Simulation summary

According to TM, orthorhombic SnCSi [Imm2, orthorhombic] has an electronic density of states near the Fermi level (within about 0.2 eV) of 0.198 states/eV per atom.
According to DFT (r2SCAN), orthorhombic SrCaPt2Al [Imm2, orthorhombic] has an electronic density of states near the Fermi level (within about 0.2 eV) of 0.352 states/eV per atom.
At the SOGGA level, orthorhombic NiZnSi [Imma, orthorhombic] shows an electronic density of states near the Fermi level (within about 0.2 eV) of 0.478 states/eV per atom.
According to DFT (LDA), rhombohedral Zr2CO [R-3m, rhombohedral] (pressure: 2 GPa) has an electronic density of states near the Fermi level (within about 0.2 eV) of 0.291 states/eV per atom and a Fermi velocity averaged over the Fermi surface of 6.940 10⁵ m/s.
At the rSCAN level, cubic NiPtAl2 [Fm-3m, cubic] (lattice parameters set to NiCuAl2 values) shows an electronic density of states near the Fermi level (within about 0.2 eV) of 0.348 states/eV per atom, a Fermi velocity averaged over the Fermi surface of 8.598 10⁵ m/s and a maximum spin magnetic moment on a single atom of 0.000 μ_B.
At the AM05 level, tetragonal MgIrNi2C [P4/mmm, tetragonal] shows an electronic density of states near the Fermi level (within about 0.2 eV) of 0.568 states/eV per atom.
According to DFT (r2SCAN), trigonal ordered PbSi0.25Ge0.75 [P3m1, trigonal] (biaxial ε_∥ = -1.5%, (10-10) plane) has an electronic density of states near the Fermi level (within about 0.2 eV) of 0.126 states/eV per atom, a total energy per atom referenced to zero strain of 3.865 meV atom⁻¹ and an average in-plane stress (tensile positive) of -1.379 GPa.
According to DFT (LDA), monoclinic TiNiSi [C2/m, monoclinic] has an electronic density of states near the Fermi level (within about 0.2 eV) of 0.735 states/eV per atom.